LiPdAl2 (space group Fm-3m) by DFT-PBEsol (remark: without LO-TO splitting) -> highest phonon wavenumber at q = 0 (without LO–TO splitting) 434 cm^-1